First-principles data

According to r²SCAN+U+rVV10 shifted to the HSE06 gap, Mn3Rb6Cl14 (P3) has a static index of refraction (electronic only) of 1.71, a high-frequency dielectric constant ε∞ of 2.93, an index of refraction at 589 nm of 1.71, a zero-frequency electronic birefringence Δn(0) of 0.025, a birefringence (λ = 589 nm) of 0.007 and a threshold energy for direct absorption of 1 per micrometer of 1.29 eV.